Simulation summary

r2SCAN+rVV10 with HSE06 band edges gives C2/m Al₂O₃ (100) with a F4̄3m BeTe (110) overlayer a valence band offset ΔE_v (positive if lower in Al₂O₃) of 2.27 eV and a conduction band offset ΔE_c (positive if lower in Al₂O₃) of -1.98 eV. r2SCAN+rVV10 with HSE06 band edges predicts that Fm3̄m LaP (100) with a P3̄m1 Ge₂Sb₂Te₅ (0001) overlayer has a valence band offset ΔE_v (positive if lower in LaP) of -0.19 eV and a conduction band offset ΔE_c (positive if lower in LaP) of 0.07 eV. r2SCAN+rVV10 gives I-42d ZnSnSb2(110) on I-42d AgInTe2(110) (remark: not checked against measurements) a valence band offset ΔE_v (positive if lower in AgInTe₂) of 0.44 eV and a conduction band offset ΔE_c (positive if lower in AgInTe₂) of 0.11 eV. r2SCAN+rVV10 with HSE06 band edges gives Cmcm Ta₃N₅ (110) with a P4/nmm SnO (001) overlayer a valence band offset ΔE_v (positive if lower in Ta₃N₅) of 1.73 eV and a conduction band offset ΔE_c (positive if lower in Ta₃N₅) of -0.27 eV. r2SCAN+rVV10 with HSE06 band edges gives Aea2 Si₂CN₄ (100) with a Pm3̄m Ca₃PN (110) overlayer a valence band offset ΔE_v (positive if lower in Si₂CN₄) of 2.89 eV and a conduction band offset ΔE_c (positive if lower in Si₂CN₄) of -1.26 eV. HSE06 hybrid DFT gives F4̄3m InAs (110) with an I4̄2d AgAlTe₂ (110) overlayer, coincidence cell 2 (remark: this method missed its lab check) a valence band offset ΔE_v (positive if lower in InAs) of -0.13 eV and a conduction band offset ΔE_c (positive if lower in InAs) of 1.54 eV. r2SCAN+rVV10 with HSE06 band edges predicts that Amm2 BaTiO3(010) on Fm-3m ZrO2(110) has a valence band offset ΔE_v (positive if lower in ZrO₂) of -0.30 eV and a conduction band offset ΔE_c (positive if lower in ZrO₂) of -1.78 eV. r2SCAN+rVV10 with HSE06 band edges predicts that Pm3̄m BaZrO₃ (100) with a Pm3̄m BaSnO₃ (100) overlayer has a valence band offset ΔE_v (positive if lower in BaZrO₃) of -0.25 eV and a conduction band offset ΔE_c (positive if lower in BaZrO₃) of -2.35 eV. r2SCAN+rVV10 with HSE06 band edges predicts that Im3̄ IrP₃ (100) with a Pm3̄m RbMnF₃ (100) overlayer has a valence band offset ΔE_v (positive if lower in IrP₃) of -2.18 eV and a conduction band offset ΔE_c (positive if lower in IrP₃) of 2.61 eV. r2SCAN+rVV10 with dielectric-dependent hybrid r2SCAN band edges gives F4̄3m InAs (110) with an I4̄2d CuGaTe₂ (110) overlayer a valence band offset ΔE_v (positive if lower in InAs) of 0.32 eV. r2SCAN+rVV10 with HSE06 band edges predicts that Pm3̄m RbCaF₃ (100) with a Pa3̄ MgSe₂ (100) overlayer has a valence band offset ΔE_v (positive if lower in RbCaF₃) of 4.40 eV and a conduction band offset ΔE_c (positive if lower in RbCaF₃) of -1.65 eV. r2SCAN+rVV10 with HSE06 band edges predicts that Pnma SrCaSn (100) with a F4̄3m CdTe (111)B overlayer has a valence band offset ΔE_v (positive if lower in SrCaSn) of -1.45 eV and a conduction band offset ΔE_c (positive if lower in SrCaSn) of -0.78 eV. r2SCAN+rVV10 with HSE06 band edges predicts that Fm3̄m PbSe (100) with an I4̄2d AgInS₂ (101) overlayer has a valence band offset ΔE_v (positive if lower in PbSe) of -0.46 eV. r2SCAN+rVV10 with HSE06 band edges gives P42/mnm TiO2(100) on Fm-3m CrN(100) a valence band offset ΔE_v (positive if lower in CrN) of -1.97 eV and a conduction band offset ΔE_c (positive if lower in CrN) of -0.21 eV. r2SCAN+rVV10 with HSE06 band edges predicts that F4̄3m InSb (100) with a R3̄m NaTlO₂ (101̄4) overlayer has a valence band offset ΔE_v (positive if lower in InSb) of -2.25 eV and a conduction band offset ΔE_c (positive if lower in InSb) of -0.51 eV. r2SCAN+rVV10 with HSE06 band edges predicts that I4₁/a SrMoO₄ (101) with a R3̄c Al₂O₃ (011̄2) overlayer has a valence band offset ΔE_v (positive if lower in SrMoO₄) of 0.90 eV and a conduction band offset ΔE_c (positive if lower in SrMoO₄) of 3.92 eV. r2SCAN+rVV10 with HSE06 band edges gives P6₃/mmc MoSe₂ (0001) with a Cmc2₁ Si₂N₂O (010) overlayer a valence band offset ΔE_v (positive if lower in MoSe₂) of -2.24 eV and a conduction band offset ΔE_c (positive if lower in MoSe₂) of 3.01 eV. r2SCAN+rVV10 with HSE06 band edges gives P63/mmc MoS2(0001) on Pm-3m CsBr(110) a valence band offset ΔE_v (positive if lower in CsBr) of 0.69 eV and a conduction band offset ΔE_c (positive if lower in CsBr) of -3.43 eV. r2SCAN+rVV10 predicts that F4̄3m CuBr (110) with a P4̄m2 InGaP₂ (100) [zincblende (110)] overlayer (remark: not checked against measurements) has a valence band offset ΔE_v (positive if lower in CuBr) of -0.47 eV and a conduction band offset ΔE_c (positive if lower in CuBr) of 0.05 eV. r2SCAN+rVV10 with HSE06 band edges predicts that R3̄m GeSb₂Te₄ (0001) with a Pnma SrV₂O₆ (100) overlayer has a valence band offset ΔE_v (positive if lower in GeSb₂Te₄) of -3.87 eV. r2SCAN+rVV10 with HSE06 band edges gives F4̄3m AlAs (110) with a R3̄c AlF₃ (101̄4) overlayer a valence band offset ΔE_v (positive if lower in AlAs) of -7.02 eV and a conduction band offset ΔE_c (positive if lower in AlAs) of 1.75 eV. r2SCAN+rVV10 with HSE06 band edges predicts that F4̄3m AlSb (110) with a F4̄3m InAs (110) overlayer has a valence band offset ΔE_v (positive if lower in AlSb) of -0.16 eV. In experiments on the interface of AlSb with InAs, the valence band offset is 0.18 eV (AlSb's edge is the higher, (001) face). r2SCAN+rVV10 with HSE06 band edges gives Fm3̄m BaS (100) with a F4̄3m AlAs (100) overlayer a valence band offset ΔE_v (positive if lower in BaS) of 0.01 eV and a conduction band offset ΔE_c (positive if lower in BaS) of -1.07 eV. r2SCAN+rVV10 predicts that F4̄3m AlAs (110) with an I4̄2d CdGeAs₂ (110) overlayer (remark: not checked against measurements) has a valence band offset ΔE_v (positive if lower in AlAs) of 0.54 eV and a conduction band offset ΔE_c (positive if lower in AlAs) of -1.01 eV. r2SCAN+rVV10 with HSE06 band edges predicts that P1̄ Ca₂V₂O₇ (100) with a R3̄c Al₂O₃ (011̄2) overlayer has a valence band offset ΔE_v (positive if lower in Ca₂V₂O₇) of 0.78 eV and a conduction band offset ΔE_c (positive if lower in Ca₂V₂O₇) of 4.47 eV. r2SCAN+rVV10 with HSE06 band edges predicts that F4̄3m SiC (110) with an I4̄2d CuInTe₂ (110) overlayer has a valence band offset ΔE_v (positive if lower in SiC) of 1.01 eV and a conduction band offset ΔE_c (positive if lower in SiC) of -0.38 eV. HSE06 hybrid DFT predicts that I-42d CuAlTe2(001) on F-43m ZnTe(100), fit 2 (remark: not checked against measurements) has a valence band offset ΔE_v (positive if lower in ZnTe) of 0.29 eV and a conduction band offset ΔE_c (positive if lower in ZnTe) of 0.36 eV. r2SCAN+rVV10 with HSE06 band edges predicts that F4̄3m AgI (110) with a P4mm PbTiO₃ (100) overlayer has a valence band offset ΔE_v (positive if lower in AgI) of -1.02 eV and a conduction band offset ΔE_c (positive if lower in AgI) of -0.44 eV. r2SCAN+rVV10 with HSE06 band edges gives F4̄3m InAs (110) with a P2/c ScNbO₄ (110) overlayer a valence band offset ΔE_v (positive if lower in InAs) of -3.45 eV and a conduction band offset ΔE_c (positive if lower in InAs) of 1.39 eV. r2SCAN+rVV10 with dielectric-dependent hybrid r2SCAN band edges predicts that F4̄3m AlP (110) with an I4̄2d ZnGeAs₂ (110) overlayer (remark: not checked against measurements) has a valence band offset ΔE_v (positive if lower in AlP) of 1.31 eV and a conduction band offset ΔE_c (positive if lower in AlP) of -0.26 eV. r2SCAN+rVV10 with HSE06 band edges gives Cmcm CsCuO (100) with a R3̄c ScBO₃ (101̄1) overlayer a valence band offset ΔE_v (positive if lower in CsCuO) of -4.08 eV and a conduction band offset ΔE_c (positive if lower in CsCuO) of 0.05 eV. r2SCAN+rVV10 gives I-42d AgGaSe2(103) on I-42d AgInS2(103), fit 4 (remark: not checked against measurements) a valence band offset ΔE_v (positive if lower in AgInS₂) of 0.26 eV and a conduction band offset ΔE_c (positive if lower in AgInS₂) of 0.29 eV.